Simulation summary

Compound  Symmetry  Case  Method  Remark  Bader charge [e]  Shortest Sr-O distance [Å]
SrO  #225  (210) slab, 16.2 Å slab cut with a step profile, in-plane cell lengths 5.16 and 11.54 Å, Sr lying 2.13 Å inward of the outermost atom  DFT (r2SCAN)  may depend on the slab's thickness  1.52  2.389